DFT results

1. BeSe [P4/nmm], neutral Be vacancy, 64-atom cell, Se-rich: HSE06+D3(BJ) (remark: doubtful: it includes the strain energy of another functional's geometry) formation energy 2.18 eV
2. monoclinic AlGa₄InP₄Sb₂ [Cm, monoclinic]: r²SCAN computed energy gap 0.19 eV
3. rhombohedral Al₉NiPt₅ intermetallic [R3, rhombohedral]: HSE density of states within about 0.4 eV of the Fermi energy 0.171 states/eV per atom, mixing enthalpy with respect to P3̄m1 Al₃Ni₂ and P3̄m1 Al₃Pt₂ 8.915 meV atom⁻¹
4. orthorhombic Au₄CuGa₂ intermetallic [Pbam, orthorhombic], (010) facet, 12.0 Å thick: r²SCAN E_vac − EF 4.70 eV